Simulation summary

Co substituting for Ni in NiAs-type NiTe (space group P63/mmc) (under +0.5% of biaxial strain in the (0001) plane, 1 in 16) was studied in r2SCAN meta-GGA, where its DOS within ~0.4 eV of EF equals 0.625 states/eV per atom.

trigonal C3Ge3NbSi5 (space group P3m1) was studied in GFN1-xTB (tight binding), where its DOS within ~0.4 eV of EF equals 0.518 states/eV per atom.

Within revPBE, Fe6As2P (space group P-6) is found to have a DOS within ~0.4 eV of EF of 0.941 states/eV per atom, a DOS spin polarization near EF of -60.72 % and a largest on-site spin moment of 2.269 Bohr magnetons.

Within DFT-LDA, cubic Bi13O20 (space group I23) (remark: doubtful: this method may have relaxed the cell to another structure than the given one) is found to have a DOS within ~0.4 eV of EF of 0.180 states/eV per atom.